[r2SCAN+U ΔSCF estimate, scaled to measurement] NaLiCaI4 (space group P2/m): estimated lowest Eu²⁺ 4f→5d absorption energy = 2.86 eV
[r2SCAN+rVV10] Ba2LaPt2 (space group No. 164): mass density = 7.24 g/cm³, energy above the lowest-energy combination of other phases = 37 meV/atom, cohesive energy = 5.04 eV per atom, N(E_F) = 0.70 per eV per atom